Computed values

* orthorhombic Ta₂SrBaO₆ [#38]: MACE-MPA-0 (machine-learned potential) B_0 121 GPa
* tetragonal WHfN₂ [#123]: GGA-PBEsol mean atomic volume 11 Å³/atom